DFT results

## H_i in amorphous InGaZnO₄ with a low mass density of 4.75 g/cm³
HSE06 (relaxed in HSE06) results
remark: a learned potential made the glass; not checked against measurements; leaves out levels buried in the valence band; some of its traps are shallow in r2SCAN, and may ionise in a larger cell
standard deviation over sites of the filled Kohn-Sham defect level (charge -1, as a hydroxyl beside two trapped electrons): 0.37 eV